Simulation summary

| Compound | Symmetry | System | Method | Remark | Result |
|---|---|---|---|---|---|
| single Os adatom on clean tetragonal W2N(001) (β-Mo2N structure) | - | - | RPBE | the same calculation in r2SCAN+rVV10 missed its lab check on barriers; the adatom is metastable, as it's lower once it enters or rearranges the surface; the surface is metastable, as it has a lower form | adatom migration barrier for hopping in the most favorable direction 1.408 eV |
| orthorhombic Mg1 O2 Zn1 | Pmc2_1, No. 26 | Ge substituting for Mg (Ge_{Mg}), ordered alloy | r2SCAN | this charge state isn't settled | germanium Bader net charge at a total defect charge of +2 2.43 e; germanium Bader net charge at a total defect charge of 0 1.31 e |
| monolayer SnSiS2 in the SnS structure, Si and S on top, Sn and S at the bottom | - | in a form that is relaxed from a start with the two planes slid opposite ways, and the metals close together between the chalcogens, on the polar form's lattice | r2SCAN | not checked against measurements; the gap closes away from the polar form, so it's sensitive to the k-mesh | total energy minus that of the polar form -215.02 meV per 4-atom cell |
| Zr(CH3)2Cp2 adsorbed on Al-terminated D023-ZrAl3(110) | - | - | optB88-vdW//rev-vdW-DF2 | the same calculation in rev-vdW-DF2 missed its lab check on binding energies | ΔG_ads (harmonic approximation, 200 °C, 10 Pa) 0.60 eV; ΔG_ads (harmonic approximation, 300 °C, 10 Pa) 0.89 eV; ΔG_ads (harmonic approximation, 400 °C, 10 Pa) 1.17 eV |
| N-for-O substitution in amorphous In-Ga oxide with 1 In to every 5 Ga | - | O site originally coordinated by two Ga (1.86, 1.89 Å) and one In (2.08 Å), Fermi level at the CBM, referenced to ½N2 and ½O2 | r2SCAN | a learned potential made the glass; not checked against measurements, and a related check on crystals missed; one site in one model; includes a lasting rearrangement of the glass | energy of formation for charge state +1 6.34 eV |
| ZrCp(NMe2)3 adsorbed on α-cristobalite SiO2(101) with 4.9 F per nm² | - | molecularly adsorbed at 0.61 per nm² | RPBE-D3//r2SCAN+rVV10 | not checked against measurements; at best metastable, as a reacted form is lower in r2SCAN+rVV10 | ΔE_ads (negative means binding) -0.58 eV |
| 2H-MoTe2 (P63/mmc) with Si on 2.08% of the Te sites (5.4×10²⁰ cm⁻³) | - | bulk layered crystal, periodic array of neutral dopants, at the undoped r2SCAN+rVV10 lattice, no spin-orbit coupling | HSE06 on r2SCAN+rVV10 geometries | not checked against measurements; one dopant per cell can't show mixed charge states | host-band free-carrier density normalised to the dopant density 0.00 |
| tetragonal strontium titanate | - | Ag substituting for Ti (Ag_{Ti}), μ_tot(q = 0) = 1 μB, μ_tot(q = -1) = 2 μB | DD-r2SCAN | one charge is never the lowest (negative U); depends on the cell's size; may include a distortion of the host itself; such values missed their lab check | vertical emission energy for radiative electron capture at charge state 0 1.54 eV; optical ionization energy (vertical) for electron detrapping from charge -1 3.67 eV; Eem for hole capture at q = -1 (vertical, if radiative) 0.08 eV; vertical hole photoionization energy of the defect in charge state 0 2.21 eV |
| perovskite BaTiO3 with 1 Ti replaced by Sc and 1 O by F in a supercell of 8 formula units | - | minimum-energy configuration among those sampled, fully optimized, Cm symmetry, a ≤ b ≤ c in pseudocubic notation | PBEsol on r2SCAN+rVV10 geometries | not checked against measurements | average Born effective charge of Sc along the a axis 5.42 e; average Born dynamical charge of Sc along b 5.42 e; site-averaged BEC of Sc along c 4.04 e; average Born effective charge of O along the a axis -3.01 e; average Born dynamical charge of O along b -3.01 e; site-averaged BEC of O along c -2.74 e |
| O3* → O2* + O* on Ir(211) with 9.1 × 10¹⁴ O atoms/cm² present beforehand | - | simulation cell of 1.09 nm² in the surface plane | harmonic transition-state theory on r2SCAN+rVV10//rev-vdW-DF2 | the same calculation in rev-vdW-DF2 missed its lab check on clean surfaces' barriers; the layer rearranges into a higher form than its reference, and a lower one may exist; the layer has a lower arrangement that the search missed; the search may have missed a lower arrangement of the layer; no saddle, as the path falls straight to the products | log10 kb (s⁻¹ per site, unit coverages) at 300 °C -12.2 |
| the transition state of the gas-phase ligand exchange TaBr5 + GeH4 → TaHBr4 + GeH3Br | - | singlet path | ωB97X-D3(BJ) | - | Ta-Br distance (breaking bond) 2.66 Å; Mayer bond order (MBO) of the Ta–Br bond being broken 0.65; Ge-H distance (breaking bond) 1.82 Å; Mayer bond order (MBO) of the Ge–H bond being broken 0.32; r_Ta–H (forming bond) 1.82 Å; Mayer bond order between the bond-forming Ta and H atoms 0.55 |
| 4H-SiC | P63mc | Be on Si's site next to P on C's site, in its lowest form at each charge | HSE06 | the spin is unsure; not checked against measurements | charge-state +1 relaxation volume, Fermi level pinned to the valence band edge 6.4 Å3; relaxation volume of the defect with charge +1, electron chemical potential at the CBM 6.8 Å3; strain derivative of the defect formation energy, dE_f/dε, for biaxial tension in the (001) plane, q = +1, EF at the VBM -131 meV/%; rate of change of the formation energy with uniaxial-stress tensile strain along [100], q = +1, Fermi energy at the valence band edge, lowest value over orientations -151 meV/%; maximum strain derivative of the defect formation energy over orientations, uniaxial tension along [100], charge state +1, Fermi level at the VBM -2 meV/% |
| aqueous [In(C2H4NO2)3] complex | - | distorted octahedral, singlet, ligand bound by 3 amine N and 3 carboxyl O; ligand, in any protonation state: glycinate | B3LYP-D4/C-PCM with no outer waters | - | N–H distance for the bond involving the most positive hydrogen atom 1.023 Å; zero-point energy correction 552.7 kJ/mol; coordination number of the In center 6 |
| alpha-quartz germanium dioxide | P3_121, No. 152 | P-Y pair (P_{Ge}–Y_{Ge}), charge +1, spin 1/2, about C1 symmetry, nucleus: Ge with 4 O at 1.71 to 1.77 Å, 4.04 Å from the atom with the most spin | HSE06 | a lower, rearranged state exists; the isotropic part lacks core polarization | isotropic ⁷³Ge hyperfine constant 1.18 MHz; anisotropic ⁷³Ge hyperfine coupling constant b (A∥ = a + 2b) -0.07 MHz |
| α-Al2O3 | R-3c | Ca on Al's site next to Zr on Al's site, in its lowest form at each charge | HSE06 | the supercell may bias an open shell's anisotropy; not checked against measurements | CTL (+1/0) referenced to the valence band edge, cell volume changed hydrostatically by -1.5% 0.688 eV; CTL (+1/0) referenced to the valence band edge, cell volume changed hydrostatically by +1.5% 0.716 eV; thermodynamic transition level ε(+1/0) relative to the valence band maximum under -2% biaxial strain in the (001) plane 0.707 eV; thermodynamic transition level ε(+1/0) relative to the valence band maximum under +2% biaxial strain in the (001) plane 0.500 eV; ε(+1/0) − E_VBM for the lowest-energy orientation under [100] uniaxial stress at -1% strain 0.720 eV; ε(+1/0) − E_VBM for the lowest-energy orientation under [100] uniaxial stress at +1% strain 0.694 eV |
| upward diffusion of subsurface hydrogen at the Co/Si-terminated (110) facet of CoSi2 | - | H coverage 9.9 nm⁻² (8 per cell), least strongly bound atom, lowest-energy site at depth 2.15–4.3 Å → lowest-energy subsurface site at depth ≤ 2.15 Å, others stay on the surface | rev-vdW-DF2 | not checked against measurements | overall barrier height excluding zero-point energy 0.24 eV; ZPE-corrected barrier minus uncorrected barrier -0.05 eV; rate prefactor ν at 300 °C 8.6e+12 s⁻¹ |